Calculated properties

1. Bi2CuO4 (space group I4/mmm), (100) surface, 3.9 Å film: HSE06 calculated energy band gap 0.0 eV [experiment: bulk Bi2CuO4 (P4/ncc): band gap = 1.7 eV]
2. tetragonal AcOBr(1 0 0) surface (space group P4/nmm, No. 129), 6.4-Å-thick slab: HSE12 calculated energy band gap 4.6 eV
3. monoclinic Fe4NiInGa (space group Cm, No. 8): PBEsol+DMFT calculated energy band gap 0.0 eV
4. cubic Sr2HgGe(1 1 0) surface (space group Fm-3m, No. 225), 8.2-Å-thick slab: r2SCAN calculated energy band gap 0.0 eV
5. monoclinic TaWS2Se2 (space group Cm, No. 8), sheet, 1-layer: HSE06+D3(BJ) calculated energy band gap 0.0 eV
6. Zr4Se2Te3S3 (space group Cm): HSE06+D3(BJ) calculated energy band gap 0.4 eV
7. monoclinic AgGaS2O8 (space group C2/m, No. 12): r2SCAN calculated energy band gap 3.4 eV
8. orthorhombic Cd2OS (space group Cmc21, No. 36): PBEsol calculated energy band gap 0.0 eV
9. Au3Sn4, (100) film, around 8 Å in thickness, indices relative to the ordered structure's axes, outermost Sn exchanged for In: PBEsol calculated energy band gap 0.0 eV
10. tetragonal Fe2HfF8(1 1 0) surface (space group I-42m, No. 121), 3.5-Å-thick slab: r2SCAN (remark: doubtful: the run may have ended in a false, metastable or unconverged electronic or spin state) calculated energy band gap 1.1 eV
11. CaMnAsH (space group P4/nmm), (100) surface, 3.8 Å film: HSE06 calculated energy band gap 0.0 eV
12. hexagonal Hf3Zr3GaBi2 (space group P-62m, No. 189): HSE06 calculated energy band gap 0.0 eV
13. TiAgIn, (11-20) film, thickness ≈ 9 Å, Hg substituted for the outermost Ag: PBEsol calculated energy band gap 0.0 eV
14. YMnSiN, (100) film, around 7 Å in thickness, indices relative to the ordered structure's axes, outermost Mn exchanged for Ni: HISS calculated energy band gap 0.0 eV
15. FeRh4ZnPb2 (space group P4/mmm): PBEsol calculated energy band gap 0.0 eV
16. PdAg4Zn5 (space group P4/mmm), (101) surface, 12.1 Å film: r2SCAN calculated energy band gap 0.0 eV
17. Mn2GeO4 (space group Pbam), (010) surface, 9.3 Å film: r2SCAN (remark: not the ground state) calculated energy band gap 0.6 eV
18. hexagonal SiGe(0001) surface (space group P-6m2, No. 187), H-capped slab of thickness 6.4 Å: HSE06@PBE calculated energy band gap 1.6 eV [experiment: Si0.5Ge0.5 (alloy, amorphous): optical gap = 1.45 eV (film, hydrogenated a-Si,Ge:H, about 50 at.% Ge, glow discharge, Tauc plot)]
19. tetragonal HfTi2Ga2(1 0 0) surface (space group P4/mbm, No. 127), 14.4-Å-thick slab: HSE06 calculated energy band gap 0.0 eV
20. BaCdPCl (space group R3m): DD-r²SCANH calculated energy band gap 2.3 eV
21. tetragonal InAl5(1 1 0) surface (space group P4/mmm, No. 123), 8.3-Å-thick slab: HSE06 calculated energy band gap 0.0 eV
22. hexagonal KPbP(11-20) surface (space group P63mc, No. 186), 6.2-Å-thick slab: HSE06 calculated energy band gap 0.9 eV
23. Mg5CdS6, (010) film, about 11 Å thick ({110} on the underlying cubic axes): r2SCAN calculated energy band gap 2.1 eV
24. tetragonal NbPt8 (space group I4/mmm, No. 139): r2SCAN calculated energy band gap 0.0 eV